Task: estimate the r²SCAN on HSE06 geometries result for a complex of a Ge atom occupying a Si lattice site and a B atom occupying a Si lattice site in low quartz (SiO2) (charge +1, spin 1, about C1 symmetry, nucleus: O with 1 B at 1.43 Å and 1 Ge at 1.79 Å, 2.49 Å from the atom with the most spin) (remark: HSE06, which gave the structure, may spread the hole too far; in a test radical the isotropic part was over 25% off the all-electron value).
Answer: isotropic ¹⁷O hyperfine coupling a -35.3 MHz and axial ¹⁷O hyperfine coupling b (A∥ = a + 2b) -31.0 MHz

Q: What does HSE06 give for C on O's site in HfO2 [Pca21] (charge +1, spin 1/2, on the O site with 4 Hf at a mean 2.18 Å, about C1 symmetry, nucleus: O with 1 C at 1.44 Å and 4 Hf at 2.13 to 2.74 Å, 1.44 Å from the atom with the most spin) (remark: the electron may be partly the host's own)?
A: The isotropic ¹⁷O hyperfine coupling a is -11.9 MHz, the axial ¹⁷O hyperfine coupling b (A∥ = a + 2b) is -18.2 MHz, the quadrupole coupling eQVzz/h of ¹⁷O is -7.97 MHz, the field-gradient asymmetry η is 0.13, the net spin on the atom (in its Voronoi cell) is 0.101 electrons and the net s spin on the atom (in its PAW sphere) is 0.002 electrons.

Task: estimate the PBEsol on HSE06 geometries result for a vacancy of Si in HfSiO4 [I41/amd] (charge +1, spin 3/2, about Cs symmetry, nucleus: O with 1 Si at 1.78 Å and 2 Hf at 2.20 to 2.29 Å, 4.59 Å from the atom with the most spin, mean of 2 alike) (remark: this charge is never the stable one; a lower, rearranged state exists; the state is in doubt; the ground state is unsure).
Answer: isotropic ¹⁷O hyperfine coupling a -11.7 MHz, axial ¹⁷O hyperfine coupling b (A∥ = a + 2b) -21.5 MHz, quadrupole coupling eQVzz/h of ¹⁷O -5.14 MHz and net spin on the atom (in its Voronoi cell) 0.422 electrons

Q: What does PBEsol on HSE06 geometries give for N on O's site next to interstitial H in alpha-Al2O3 [R-3c] (charge +1, spin 1/2, about C1 symmetry, nucleus: O with 4 Al at 1.86 to 1.99 Å, 2.74 Å from the atom with the most spin)?
A: The isotropic ¹⁷O hyperfine coupling a is -3.51 MHz, the axial ¹⁷O hyperfine coupling b (A∥ = a + 2b) is -9.18 MHz, the quadrupole coupling eQVzz/h of ¹⁷O is 1.72 MHz and the net spin on the atom (in its Voronoi cell) is 0.056 electrons.

Q: What does HSE06 give for W on In's site next to a vacancy of Ga in InGaZnO4 [P2/m] (Ga and Zn ordered in rows, charge +1, spin 1/2, on the In site with 6 O at a mean 2.19 Å, about C1 symmetry, nucleus: O with 2 Ga at 1.90 to 1.91 Å and 1 Zn at 2.00 Å, 2.61 Å from the atom with the most spin) (remark: not fully relaxed)?
A: The isotropic ¹⁷O hyperfine coupling a is -5.77 MHz, the axial ¹⁷O hyperfine coupling b (A∥ = a + 2b) is -6.04 MHz, the quadrupole coupling eQVzz/h of ¹⁷O is 4.90 MHz, the field-gradient asymmetry η is 0.58, the net spin on the atom (in its Voronoi cell) is 0.030 electrons and the net s spin on the atom (in its PAW sphere) is 0.001 electrons.

Q: What does HSE06 give for a Cu atom occupying an In lattice site in cubic In2O3 (charge -1, spin 1/2, on the In site with 6 O at a mean 2.19 Å, about C2 symmetry, nucleus: O with 3 In at 2.07 to 2.14 Å, 2.43 Å from the atom with the most spin, mean of 2 alike)?
A: The isotropic ¹⁷O hyperfine coupling a is 2.84 MHz, the axial ¹⁷O hyperfine coupling b (A∥ = a + 2b) is -0.52 MHz, the net spin on the atom (in its Voronoi cell) is -0.003 electrons and the net p spin on the atom (in its PAW sphere) is -0.001 electrons.

Task: estimate the DD-PBE0 on HSE06 geometries result for a Mg atom occupying a Ti lattice site in rutile (TiO2) (charge -1, spin 1/2, about Cs symmetry, nucleus: O with 1 Mg at 2.08 Å and 2 Ti at 2.08 to 2.10 Å, with the most spin) (remark: this charge is never the stable one).
Answer: isotropic ¹⁷O hyperfine coupling a -39.1 MHz, axial ¹⁷O hyperfine coupling b (A∥ = a + 2b) -123 MHz, quadrupole coupling eQVzz/h of ¹⁷O -13.8 MHz and net spin on the atom (in its Voronoi cell) 0.832 electrons

Task: estimate the HSE06 result for an Al atom occupying a La lattice site in hexagonal La2O3 [P-3m1] (charge +1, spin 1/2, about Cs symmetry, nucleus: O with 1 Al at 1.80 Å and 3 La at 2.53 to 2.72 Å, 3.01 Å from the atom with the most spin, mean of 2 alike).
Answer: isotropic ¹⁷O hyperfine coupling a -4.21 MHz, axial ¹⁷O hyperfine coupling b (A∥ = a + 2b) -5.90 MHz, quadrupole coupling eQVzz/h of ¹⁷O -1.43 MHz, field-gradient asymmetry η 0.81, net spin on the atom (in its Voronoi cell) 0.032 electrons and net s spin on the atom (in its PAW sphere) 0.001 electrons